a mean-field microkinetic model on rev-vdW-DF2 (worse than guessing on published processes) run on thermal ALD of Mo on Mo(110) from MoO2(acac)2, then O3, then H2, doses: 10 Pa for 2 s then 100 Pa for 10 s then 100 Pa for 10 s, with 5 s purges, acac: acetylacetonate (remark: this model missed its lab check; the model has no sink for the precursor's carbon, so any that stays limits growth; saturation is unsure, as dense layers rebuild the surface; no growth of Mo, with solid MoO2 favoured; that may be false, as this functional puts deposition too far uphill) finished: net growth per cycle (GPC) of Mo at 100 °C = 0.00 atoms/nm², net growth per cycle (GPC) of Mo at 200 °C = 0.00 atoms/nm², net growth per cycle (GPC) of Mo at 300 °C = 0.00 atoms/nm², net growth per cycle (GPC) of Mo at 400 °C = 0.00 atoms/nm²